{"compound": "monoclinic C₄H₁₂AlLi", "space_group": "P2₁/c", "method": "r2SCAN+rVV10 shifted to the HSE06 gap", "refractive index n at 4° from [100] (λ = 589 nm)": 1.57, "n (E ∥ b, λ = 589 nm)": 1.58, "RI at 589 nm (close to the ab-plane normal)": 1.59}
{"compound": "Na3Ag3MgBr8", "space_group": "R-3m", "method": "r2SCAN+rVV10 shifted to the HSE06 gap", "ordinary index no at 589 nm (E ⊥ c)": 1.92, "refractive index along the c axis at 589 nm": 1.90}
{"compound": "tetragonal Ag₂MgBr₄", "space_group": "I4̄2m", "method": "r2SCAN+rVV10 shifted to the HSE06 gap", "ordinary index no at 589 nm (E ⊥ c)": 1.90, "refractive index along the c axis at 589 nm": 1.91}
{"compound": "monoclinic KOsONCl₅", "space_group": "P2₁/m", "method": "r2SCAN+rVV10 shifted to the HSE06 gap", "n (E ∥ b, λ = 589 nm)": 3.04, "n(589 nm, E ⊥ ab)": 2.24, "n (E ∥ a, λ = 589 nm)": 2.40}
{"compound": "triclinic Li₃CrU₂S₆", "space_group": "P1̄", "method": "r2SCAN shifted to the HSE06 gap", "refractive index at 589 nm at 28° to the c axis": 1.57, "index of refraction at 61° to the b-axis for a wavelength of 589 nm": 2.36, "refractive index n at 22° from [100] (λ = 589 nm)": 2.40}
{"compound": "Na3Ca2NbSe6", "space_group": "C2/m", "method": "r2SCAN+rVV10 shifted to the HSE06 gap", "refractive index n at 8° from [100] (λ = 589 nm)": 2.85, "n (E ∥ b, λ = 589 nm)": 3.06, "RI at 589 nm (close to the ab-plane normal)": 2.94}
{"compound": "Ba3Si3ON5Cl", "space_group": "Cc", "method": "r2SCAN shifted to the HSE06 gap", "n (E ∥ b, λ = 589 nm)": 2.04, "refractive index at 589 nm nearly parallel to a*": 2.05, "refractive index at 589 nm at 4° to the c axis": 2.08}
{"compound": "K2PaBr2Cl4", "space_group": "I4/mmm", "method": "r2SCAN+rVV10 shifted to the HSE06 gap", "ordinary index no at 589 nm (E ⊥ c)": 1.70, "refractive index along the c axis at 589 nm": 1.72}
{"compound": "triclinic CoCrF₆", "space_group": "P1̄", "method": "r2SCAN+U shifted to the HSE06 gap", "index of refraction at 37° to the b-axis for a wavelength of 589 nm": 1.88, "refractive index n at 23° from [100] (λ = 589 nm)": 1.95, "refractive index at 589 nm at 28° to the c axis": 2.01}
{"compound": "orthorhombic GaAlS₃", "space_group": "Cmc2₁", "method": "r2SCAN+rVV10 shifted to the HSE06 gap", "n (E ∥ a, λ = 589 nm)": 2.48, "n (E ∥ b, λ = 589 nm)": 2.39, "refractive index along the c axis at 589 nm": 2.59}
{"compound": "CaMgPuO6", "space_group": "P-31c", "method": "r2SCAN shifted to the HSE06 gap", "ordinary index no at 589 nm (E ⊥ c)": 2.39, "refractive index along the c axis at 589 nm": 2.32}
{"compound": "KNpH2Cl8", "space_group": "P-1", "method": "r2SCAN+rVV10 shifted to the HSE06 gap", "index of refraction at 41° to the b-axis for a wavelength of 589 nm": 1.78, "refractive index n at 35° from [100] (λ = 589 nm)": 1.85, "refractive index at 589 nm at 17° to the c axis": 1.88}
{"compound": "monoclinic Rb₂Ag(CO₃)₂", "space_group": "C2/m", "method": "r2SCAN shifted to the HSE06 gap", "n (E ∥ b, λ = 589 nm)": 1.37, "n (E ∥ a, λ = 589 nm)": 1.63, "n(589 nm, E ⊥ ab)": 1.87}
{"compound": "monoclinic C₇H₅ONS", "space_group": "P2₁", "method": "r2SCAN+rVV10 shifted to the HSE06 gap", "refractive index n at 38° from [100] (λ = 589 nm)": 1.57, "n (E ∥ b, λ = 589 nm)": 1.94, "refractive index at 589 nm at 36° to the c axis": 2.36}
{"compound": "monoclinic C₂H₇NO₂S", "space_group": "P2₁/c", "method": "r2SCAN+rVV10 shifted to the HSE06 gap", "refractive index along the c axis at 589 nm": 1.57, "n (E ∥ b, λ = 589 nm)": 1.59, "refractive index at 589 nm normal to the bc plane": 1.60}
{"compound": "tetragonal Rb₂LaReN₄", "space_group": "I4̄", "method": "r2SCAN shifted to the HSE06 gap", "ordinary index no at 589 nm (E ⊥ c)": 2.42, "refractive index along the c axis at 589 nm": 2.35}